amorphous Si3N4 surface terminated with 4.3 NH2 and 4.3 NH per nm², etch step (*N)SiF3 + HF(g) → *NH + SiF4(g) (HF breaking the last Si-N back bond, with a neighbouring group of the surface as the proton's relay; once the site has reacted with 2 HF), Si center with bond distances of 1.58, 1.58 and 1.58 Å to F and 1.67 Å to N before reaction, 1.67 Å bond cleaved, 1.16 nm² simulation cell; transition-state theory on HSE06-D3(BJ)//r2SCAN+rVV10 (remark: r2SCAN+rVV10 missed its lab check on barriers; a higher saddle may lie on the way; its edge-sharing tetrahedra may be unusually reactive; one patch of a glass that a learned potential made; one site of one small amorphous model; the surface is metastable, as it has a lower form); log10 of the rate of crossing the barrier in s⁻¹ (from the gas at 1 Torr, per free site, 250 °C): -13.8; log10 of the rate of crossing the barrier in s⁻¹ (from the gas at 1 Torr, per free site, 600 °C): -7.2; log10 of the rate constant of crossing the barrier in s⁻¹ (from an intermediate, 25 °C): -28.8; log10 of the rate constant of crossing the barrier in s⁻¹ (from an intermediate, 250 °C): -10.8; log10 of the rate constant of crossing the barrier in s⁻¹ (from an intermediate, 600 °C): -1.2
α-cristobalite SiO2(101) at a single-silanol coverage of 4.9 groups/nm², etch step (*NH)SiF3 + H2O(g) → *NH2 + SiF3(OH)(g) (H2O breaking the last Si-N back bond), periodic slab with a lateral area of 1.63 nm²; transition-state theory on HSE06-D3(BJ)//r2SCAN+rVV10 with a CCSD(T) cluster correction (remark: r2SCAN+rVV10 missed its lab check on barriers; the reference surface relaxed to a lower form); log10 of the rate of crossing the barrier in s⁻¹ (from the gas at 1 Torr, per free site, 25 °C): -13.6; log10 of the rate of crossing the barrier in s⁻¹ (from the gas at 1 Torr, per free site, 250 °C): -7.1; log10 of the rate of crossing the barrier in s⁻¹ (from the gas at 1 Torr, per free site, 600 °C): -3.5
amorphous Si2N2O with 1.7 NH2, 3.4 OH and 3.4 NH per nm², reaction NH2* + H2S → SH* + NH3 (surface group's replacement), periodic cell with a 1.18 nm² cross section; transition-state theory on r2SCAN+rVV10 (remark: not checked against measurements; a higher saddle may lie on the way; its edge-sharing tetrahedra may be unusually reactive; one patch of a glass that a learned potential made); log10 of the rate of crossing the barrier in s⁻¹ (from the gas at 1 Torr, per free site, 100 °C): -1.3; log10 of the rate of crossing the barrier in s⁻¹ (from the gas at 1 Torr, per free site, 200 °C): -0.7; log10 of the rate of crossing the barrier in s⁻¹ (from the gas at 1 Torr, per free site, 300 °C): -0.3; log10 of the rate of crossing the barrier in s⁻¹ (from the gas at 1 Torr, per free site, 400 °C): 0.0; log10 of the rate constant of crossing the barrier in s⁻¹ (from the adsorbed state, 100 °C): 3.7; log10 of the rate constant of crossing the barrier in s⁻¹ (from the adsorbed state, 200 °C): 5.3
Ge(100)-(2×1), with one SH and one H on each dimer, and every SH on the same side of the row, etch step (*Ge)2(*GeH)Ge(SH) + HCl(g) → (*Ge)2GeCl(SH) + *GeH2 (HCl breaking the Ge-Ge dimer bond), at a site where one Ge atom starts bonded to S at 2.26, Ge at 2.45, Ge at 2.46, Ge at 2.50 Å, 1.28 nm² cell; transition-state theory on rev-vdW-DF2//r2SCAN+rVV10 (remark: r2SCAN+rVV10 missed its lab check on barriers; a lower path may exist); log10 of the rate of crossing the barrier in s⁻¹ (from the gas at 1 Torr, per free site, 25 °C): -12.8; log10 of the rate of crossing the barrier in s⁻¹ (from the gas at 1 Torr, per free site, 250 °C): -6.1; log10 of the rate of crossing the barrier in s⁻¹ (from the gas at 1 Torr, per free site, 600 °C): -2.3; log10 of the rate constant of crossing the barrier in s⁻¹ (from the adsorbed state, 25 °C): -7.7; log10 of the rate constant of crossing the barrier in s⁻¹ (from the adsorbed state, 250 °C): 1.1; log10 of the rate constant of crossing the barrier in s⁻¹ (from the adsorbed state, 600 °C): 5.8
α-AlF3(01-12) with a single AlF3 ad-unit, ligand transfer F* + CCl4 → Cl* + CFCl3, which hands Cl to the added Al atom (originally bonded to 5 F), lateral cell area of 1.92 nm²; transition-state theory on ωB97M-V//r2SCAN+rVV10 (remark: r2SCAN+rVV10 missed its lab check on barriers; a higher saddle may lie on the way; the barrier may be largely the molecule's release from another site); log10 of the rate of crossing the barrier in s⁻¹ (from the gas at 1 Torr, per free site, 150 °C): -8.4; log10 of the rate of crossing the barrier in s⁻¹ (from the gas at 1 Torr, per free site, 250 °C): -6.4; log10 of the rate of crossing the barrier in s⁻¹ (from the gas at 1 Torr, per free site, 350 °C): -4.9; log10 of the rate constant of crossing the barrier in s⁻¹ (from the adsorbed state, 150 °C): -4.4; log10 of the rate constant of crossing the barrier in s⁻¹ (from the adsorbed state, 250 °C): -1.0; log10 of the rate constant of crossing the barrier in s⁻¹ (from the adsorbed state, 350 °C): 1.3
unpassivated InAs(110) surface, reaction H2S → SH* + H* (dissociative adsorption), 1.57 nm² slab cell; transition-state theory on RPBE//r2SCAN+rVV10 (remark: r2SCAN+rVV10 missed its lab check on barriers); log10 of the rate of crossing the barrier in s⁻¹ (from the gas at 1 Torr, per free site, 100 °C): -6.7; log10 of the rate of crossing the barrier in s⁻¹ (from the gas at 1 Torr, per free site, 200 °C): -4.9; log10 of the rate of crossing the barrier in s⁻¹ (from the gas at 1 Torr, per free site, 300 °C): -3.7; log10 of the rate of crossing the barrier in s⁻¹ (from the gas at 1 Torr, per free site, 400 °C): -2.8; log10 of the rate constant of crossing the barrier in s⁻¹ (from the adsorbed state, 100 °C): 1.3; log10 of the rate constant of crossing the barrier in s⁻¹ (from the adsorbed state, 200 °C): 3.6
H/Ge(001)-(2×1), reaction SiH2Cl2(g) + H* → SiHCl2* + H2(g) (exchange with a surface group; the two bonds swap partners) at a surface Sn atom next to Ge, 2.56 nm² slab cell; transition-state theory on r2SCAN+rVV10 (remark: not checked against measurements; a lower path may exist); log10 of the rate of crossing the barrier in s⁻¹ (from the gas at 1 Torr, per free site, 300 °C): -14.3; log10 of the rate of crossing the barrier in s⁻¹ (from the gas at 1 Torr, per free site, 400 °C): -11.9; log10 of the rate of crossing the barrier in s⁻¹ (from the gas at 1 Torr, per free site, 500 °C): -10.1; log10 of the rate constant of crossing the barrier in s⁻¹ (from the adsorbed state, 300 °C): -5.4; log10 of the rate constant of crossing the barrier in s⁻¹ (from the adsorbed state, 400 °C): -2.7; log10 of the rate constant of crossing the barrier in s⁻¹ (from the adsorbed state, 500 °C): -0.7
clean TiO2-terminated (001) surface of tetragonal SrTiO3, etch step Br2(g) → Br (on 1 O) + Br (on 1 Ti) (Br2 breaking its Br-Br bond), lateral cell area of 1.21 nm²; transition-state theory on HSE06-D3(BJ)//r2SCAN+rVV10 (remark: not checked against measurements; a lower path may exist); log10 of the rate of crossing the barrier in s⁻¹ (from the gas at 1 Torr, per free site, 600 °C): 4.3; log10 of the rate constant of crossing the barrier in s⁻¹ (from the adsorbed state, 25 °C): 7.1; log10 of the rate constant of crossing the barrier in s⁻¹ (from the adsorbed state, 250 °C): 9.3; log10 of the rate constant of crossing the barrier in s⁻¹ (from the adsorbed state, 600 °C): 10.4
2×1-reconstructed Ge(001), otherwise H-terminated, reaction Ge2H6(g) → GeH3* + GeH3* (dissociative adsorption; GeH3 goes to the Ge atom and GeH3 to the P atom) at the two atoms of one dimer (bare Ge and bare P), 2.56 nm² slab cell; transition-state theory on r2SCAN+rVV10 (remark: this method missed its lab check on barriers); log10 of the rate of crossing the barrier in s⁻¹ (from the gas at 1 Torr, per free site, 300 °C): -1.2; log10 of the rate of crossing the barrier in s⁻¹ (from the gas at 1 Torr, per free site, 400 °C): -0.6; log10 of the rate of crossing the barrier in s⁻¹ (from the gas at 1 Torr, per free site, 500 °C): -0.3; log10 of the rate constant of crossing the barrier in s⁻¹ (from the adsorbed state, 300 °C): 6.9; log10 of the rate constant of crossing the barrier in s⁻¹ (from the adsorbed state, 400 °C): 7.7; log10 of the rate constant of crossing the barrier in s⁻¹ (from the adsorbed state, 500 °C): 8.3
hydroxylated anatase TiO2(001) (4.7 terminal OH nm⁻²), reaction O-Ti(OEt)3* + H2O → O-Ti(OH)(OEt)2* + EtOH (co-reactant's ligand exchange; following O-H* + Ti(OEt)4 → O-Ti(OEt)3* + EtOH; the grafted Ti is bonded to one O and one OH of the surface), 1.28 nm² slab cell; transition-state theory on ωB97M-V//r2SCAN+rVV10 (remark: r2SCAN+rVV10 missed its lab check on barriers); log10 of the rate of crossing the barrier in s⁻¹ (from the gas at 1 Torr, per free site, 100 °C): -1.3; log10 of the rate of crossing the barrier in s⁻¹ (from the gas at 1 Torr, per free site, 200 °C): -0.7; log10 of the rate of crossing the barrier in s⁻¹ (from the gas at 1 Torr, per free site, 300 °C): -0.3; log10 of the rate of crossing the barrier in s⁻¹ (from the gas at 1 Torr, per free site, 400 °C): 0.0; log10 of the rate constant of crossing the barrier in s⁻¹ (from the adsorbed state, 100 °C): 4.0; log10 of the rate constant of crossing the barrier in s⁻¹ (from the adsorbed state, 200 °C): 5.9
clean NiO(100) slab, etch step CH3F(g) → CH3 (on 1 Ni) + F (on 1 Ni) (CH3F breaking its C-F bond), lateral cell area of 1.38 nm²; transition-state theory on HSE06-D3(BJ)//r2SCAN+rVV10 (remark: not checked against measurements; no Hubbard U); log10 of the rate of crossing the barrier in s⁻¹ (from the gas at 1 Torr, per free site, 25 °C): -38.9; log10 of the rate of crossing the barrier in s⁻¹ (from the gas at 1 Torr, per free site, 250 °C): -20.6; log10 of the rate of crossing the barrier in s⁻¹ (from the gas at 1 Torr, per free site, 600 °C): -10.6; log10 of the rate constant of crossing the barrier in s⁻¹ (from the adsorbed state, 25 °C): -33.5; log10 of the rate constant of crossing the barrier in s⁻¹ (from the adsorbed state, 250 °C): -13.2; log10 of the rate constant of crossing the barrier in s⁻¹ (from the adsorbed state, 600 °C): -2.3
clean GaAs(110), reaction CCl4(g) → CCl3* + Cl* (dissociative adsorption; CCl3 goes to the As atom and Cl to the Ga atom) at two bonded surface atoms (bare Ga and bare As), 1.35 nm² cell; transition-state theory on HSE06-D3(BJ)//r2SCAN+rVV10 (remark: r2SCAN+rVV10 missed its lab check on barriers); log10 of the rate of crossing the barrier in s⁻¹ (from the gas at 1 Torr, per free site, 400 °C): 0.9; log10 of the rate of crossing the barrier in s⁻¹ (from the gas at 1 Torr, per free site, 550 °C): 1.3; log10 of the rate of crossing the barrier in s⁻¹ (from the gas at 1 Torr, per free site, 700 °C): 1.6; log10 of the rate constant of crossing the barrier in s⁻¹ (from the adsorbed state, 400 °C): 7.6; log10 of the rate constant of crossing the barrier in s⁻¹ (from the adsorbed state, 550 °C): 8.6; log10 of the rate constant of crossing the barrier in s⁻¹ (from the adsorbed state, 700 °C): 9.3
Si(111) with a single chlorine atom chemisorbed on each first-layer silicon atom, etch step (*Si)3SiCl + NH3(g) → (*Si)3Si(NH2) + HCl(g) (NH3 replacing Cl), periodic slab with a lateral area of 1.15 nm²; transition-state theory on rev-vdW-DF2//r2SCAN+rVV10 (remark: r2SCAN+rVV10 missed its lab check on barriers); log10 of the rate of crossing the barrier in s⁻¹ (from the gas at 1 Torr, per free site, 25 °C): -11.9; log10 of the rate of crossing the barrier in s⁻¹ (from the gas at 1 Torr, per free site, 250 °C): -6.2; log10 of the rate of crossing the barrier in s⁻¹ (from the gas at 1 Torr, per free site, 600 °C): -3.1; log10 of the rate constant of crossing the barrier in s⁻¹ (from the adsorbed state, 25 °C): -5.4
(2×1)-reconstructed Si0.5Ge0.5(100) surface with each dimer atom terminated by one hydrogen atom, etch step (*Ge)2(*SiH)Ge• + COF2(g) → (*Ge)2(*SiH)GeF + COF(g) (the dangling bond taking F from COF2), periodic slab with a lateral area of 1.22 nm²; transition-state theory on rev-vdW-DF2//r2SCAN+rVV10 (remark: r2SCAN+rVV10 missed its lab check on barriers; one random arrangement of the alloy; semilocal DFT tends to lower or remove radicals' barriers); log10 of the rate of crossing the barrier in s⁻¹ (from the gas at 1 Torr, per free site, 25 °C): -11.3; log10 of the rate of crossing the barrier in s⁻¹ (from the gas at 1 Torr, per free site, 250 °C): -5.3; log10 of the rate of crossing the barrier in s⁻¹ (from the gas at 1 Torr, per free site, 600 °C): -1.8; log10 of the rate constant of crossing the barrier in s⁻¹ (from the adsorbed state, 25 °C): -3.8; log10 of the rate constant of crossing the barrier in s⁻¹ (from the adsorbed state, 250 °C): 3.2
(010)-oriented YF3 surface, ligand transfer F* + Si(CH3)4 → CH3* + SiF(CH3)3, which hands CH3 to a top Y atom (originally bonded to 8 F), lateral cell area of 1.66 nm²; transition-state theory on r2SCAN+rVV10 (remark: this method missed its lab check on barriers); log10 of the rate of crossing the barrier in s⁻¹ (from the gas at 1 Torr, per free site, 150 °C): -22.0; log10 of the rate of crossing the barrier in s⁻¹ (from the gas at 1 Torr, per free site, 250 °C): -17.7; log10 of the rate of crossing the barrier in s⁻¹ (from the gas at 1 Torr, per free site, 350 °C): -14.8; log10 of the rate constant of crossing the barrier in s⁻¹ (from the adsorbed state, 150 °C): -15.5; log10 of the rate constant of crossing the barrier in s⁻¹ (from the adsorbed state, 250 °C): -10.4; log10 of the rate constant of crossing the barrier in s⁻¹ (from the adsorbed state, 350 °C): -6.9
amorphous Al2O3 with 7.2 F per nm², ligand transfer F* + Zn(CH3)2 → CH3* + ZnF(CH3), which hands CH3 to a top Al atom (originally bonded to 2 O and 2 F), 1.11 nm² cell; transition-state theory on HSE06-D3(BJ)//r2SCAN+rVV10 (remark: r2SCAN+rVV10 missed its lab check on barriers; one patch of a glass that a learned potential made; the products lie above the transition state; the surface is metastable, as it has a lower form); log10 of the rate of crossing the barrier in s⁻¹ (from the gas at 1 Torr, per free site, 150 °C): 1.7; log10 of the rate of crossing the barrier in s⁻¹ (from the gas at 1 Torr, per free site, 250 °C): 1.6; log10 of the rate of crossing the barrier in s⁻¹ (from the gas at 1 Torr, per free site, 350 °C): 1.6; log10 of the rate constant of crossing the barrier in s⁻¹ (from the adsorbed state, 150 °C): 6.0; log10 of the rate constant of crossing the barrier in s⁻¹ (from the adsorbed state, 250 °C): 7.2; log10 of the rate constant of crossing the barrier in s⁻¹ (from the adsorbed state, 350 °C): 8.0
Al(111) clean surface, reaction N2H4 → NHNH2* + H* (dissociative adsorption), 1.10 nm² slab cell; transition-state theory on RPBE//r2SCAN+rVV10 (remark: r2SCAN+rVV10 missed its lab check on barriers); log10 of the rate of crossing the barrier in s⁻¹ (from the gas at 1 Torr, per free site, 100 °C): -7.4; log10 of the rate of crossing the barrier in s⁻¹ (from the gas at 1 Torr, per free site, 200 °C): -5.6; log10 of the rate of crossing the barrier in s⁻¹ (from the gas at 1 Torr, per free site, 300 °C): -4.4; log10 of the rate of crossing the barrier in s⁻¹ (from the gas at 1 Torr, per free site, 400 °C): -3.5; log10 of the rate constant of crossing the barrier in s⁻¹ (from the adsorbed state, 100 °C): -0.8; log10 of the rate constant of crossing the barrier in s⁻¹ (from the adsorbed state, 200 °C): 1.9
hydroxylated monoclinic HfO2(-111), with 2.3 terminal OH and 2.3 bridging OH per nm², reaction O-AlMe2* + H2O → O-AlMe(OH)* + CH4 (co-reactant's ligand exchange; following O-H* + AlMe3 → O-AlMe2* + CH4; the grafted Al is bonded to one O and one OH of the surface), 1.31 nm² cell; transition-state theory on RPBE//r2SCAN+rVV10 (remark: r2SCAN+rVV10 missed its lab check on barriers; a higher saddle may lie on the way; the barrier may be largely the molecule's release from another site); log10 of the rate of crossing the barrier in s⁻¹ (from the gas at 1 Torr, per free site, 300 °C): 0.8; log10 of the rate of crossing the barrier in s⁻¹ (from the gas at 1 Torr, per free site, 400 °C): 1.0; log10 of the rate constant of crossing the barrier in s⁻¹ (from the adsorbed state, 100 °C): 2.8; log10 of the rate constant of crossing the barrier in s⁻¹ (from the adsorbed state, 200 °C): 5.0; log10 of the rate constant of crossing the barrier in s⁻¹ (from the adsorbed state, 300 °C): 6.5; log10 of the rate constant of crossing the barrier in s⁻¹ (from the adsorbed state, 400 °C): 7.5
otherwise clean GaN(10-10), reaction N2H4(g) + C2H5* → N2H3* + C2H6(g) (exchange with a surface group; the molecule's H atom bonds to the surface group's C atom, and the rest of the molecule stays on the surface) at a surface Ga atom, a neighbouring N bears H, 1.32 nm² cell; transition-state theory on ωB97M-V//r2SCAN+rVV10 (remark: not checked against measurements); log10 of the rate of crossing the barrier in s⁻¹ (from the gas at 1 Torr, per free site, 700 °C): 1.0; log10 of the rate of crossing the barrier in s⁻¹ (from the gas at 1 Torr, per free site, 900 °C): 1.1; log10 of the rate of crossing the barrier in s⁻¹ (from the gas at 1 Torr, per free site, 1100 °C): 1.2; log10 of the rate constant of crossing the barrier in s⁻¹ (from the adsorbed state, 700 °C): 2.7; log10 of the rate constant of crossing the barrier in s⁻¹ (from the adsorbed state, 900 °C): 4.6; log10 of the rate constant of crossing the barrier in s⁻¹ (from the adsorbed state, 1100 °C): 5.9
(-111) face of β-ZrF4, ligand transfer F* + Zn(CH3)2 → CH3* + ZnF(CH3), which hands CH3 to a top Zr atom (originally bonded to 6 F), lateral cell area of 1.80 nm²; transition-state theory on RPBE//r2SCAN+rVV10 (remark: r2SCAN+rVV10 missed its lab check on barriers; the products lie above the transition state); log10 of the rate of crossing the barrier in s⁻¹ (from the gas at 1 Torr, per free site, 150 °C): -13.9; log10 of the rate of crossing the barrier in s⁻¹ (from the gas at 1 Torr, per free site, 250 °C): -11.0; log10 of the rate of crossing the barrier in s⁻¹ (from the gas at 1 Torr, per free site, 350 °C): -9.0
uncovered monoclinic ZrO2 (001), etch step CHF3(g) → CF2 (near the surface, with no covalent bond to it) + F (on 2 Zr) + H (on 1 O) (CHF3 breaking its C-F bond), lateral cell area of 1.07 nm²; transition-state theory on ωB97M-V//r2SCAN+rVV10 (remark: not checked against measurements; other bonds change too; the surface is metastable, as it has a lower form); log10 of the rate of crossing the barrier in s⁻¹ (from the gas at 1 Torr, per free site, 25 °C): 0.2; log10 of the rate of crossing the barrier in s⁻¹ (from the gas at 1 Torr, per free site, 250 °C): 0.8; log10 of the rate of crossing the barrier in s⁻¹ (from the gas at 1 Torr, per free site, 600 °C): 1.4; log10 of the rate constant of crossing the barrier in s⁻¹ (from the adsorbed state, 25 °C): 1.2; log10 of the rate constant of crossing the barrier in s⁻¹ (from the adsorbed state, 250 °C): 6.0; log10 of the rate constant of crossing the barrier in s⁻¹ (from the adsorbed state, 600 °C): 8.7
4H-SiC(0001), with one H on each top Si atom, etch step (*C)3Si• + CH2F2(g) → (*C)3SiF + CH2F(g) (the dangling bond taking F from CH2F2), 0.98 nm² cell; transition-state theory on rev-vdW-DF2//r2SCAN+rVV10 (remark: r2SCAN+rVV10 missed its lab check on barriers; on the hexagonally stacked one of this polytype's two terraces; semilocal DFT tends to lower or remove radicals' barriers); log10 of the rate of crossing the barrier in s⁻¹ (from the gas at 1 Torr, per free site, 25 °C): -5.4; log10 of the rate of crossing the barrier in s⁻¹ (from the gas at 1 Torr, per free site, 250 °C): -1.8; log10 of the rate of crossing the barrier in s⁻¹ (from the gas at 1 Torr, per free site, 600 °C): 0.4; log10 of the rate constant of crossing the barrier in s⁻¹ (from the adsorbed state, 25 °C): 2.8
diamond(111), with one H on each top C atom, etch step (*C)3CH + HCl(g) → (*C)3CCl + H2(g) (HCl replacing H), 0.88 nm² cell; transition-state theory on HSE06-D3(BJ)//r2SCAN+rVV10 with a ωB97M-V cluster correction (remark: r2SCAN+rVV10 missed its lab check on barriers; the saddle may be that of another motion); log10 of the rate of crossing the barrier in s⁻¹ (from the gas at 1 Torr, per free site, 25 °C): -45.5; log10 of the rate of crossing the barrier in s⁻¹ (from the gas at 1 Torr, per free site, 250 °C): -23.9; log10 of the rate of crossing the barrier in s⁻¹ (from the gas at 1 Torr, per free site, 600 °C): -12.1; log10 of the rate constant of crossing the barrier in s⁻¹ (from the adsorbed state, 25 °C): -39.5